## monoclinic Cr2Rh6Pd in C2/m
r²SCAN results
volume: 13.8 Å³ per atom

## monoclinic FrCrV2O7 in P2/c
r²SCAN+U results
volume: 13.7 Å³ per atom

## rhombohedral SrThP2 in R-3m
r²SCAN+rVV10 results
quadrupole coupling size (Th): 647 MHz
highest NQR line (Th): 194 MHz
field gradient Vzz (P): 0.58 ×10²¹ V/m²
field gradient's asymmetry (P): 0.00

## monoclinic C14H12Br2N2Pb in C2/c
r²SCAN+rVV10 results
energy above hull: 142 meV/atom
cohesive energy: 5.02 eV/atom
density: 2.59 g/cm³
formation energy with spin-orbit coupling: -0.123 eV/atom

## orthorhombic Hf2ZrNiPt2Al3 in Amm2
r²SCAN results
remark: metallic, and in good metals electrons carry most of the heat
bulk over shear modulus: 2.02
longitudinal sound speed: 5.09 km/s
transverse sound speed: 2.78 km/s
mean sound speed: 3.10 km/s
Debye temperature: 360 K
minimum lattice thermal conductivity: 0.90 W/(m K)

## CaMgHgCl6 in P-31c
r²SCAN+rVV10 results
formation energy: -1.93 eV per atom

## Sr4NiRe2O12 in R-3m
r²SCAN+U results
electrons per atom (filled shells, Ni 3d): 8.1
band centre from the valence band top (filled shells, Ni 3d): -2.28 eV
electrons per atom (filled shells, Re 5d): 3.8
band centre from the valence band top (filled shells, Re 5d): -5.24 eV
electrons per atom (filled shells, O 2p): 5.0
band centre from the valence band top (filled shells, O 2p): -2.45 eV

## tetragonal Mn2Zn in I4/mmm
r²SCAN results
resistivity times mean free path along worst axis: 21.6 ×10⁻¹⁶ Ω m²